Computed values

Crystal & Space group & Functional & Theoretical density [g/cm3] & Nearest-neighbor distance averaged over all atoms [Å] & Cell length a [Å] & Lattice constant c [Å] & Mean bond length between the P site and its 4 nearest neighbours [Å] \\
\hline
H4PbPCl3 & R3 & GGA-PBEsol & 3.236 & 1.920 & 7.821 & 10.13 & 1.424 \\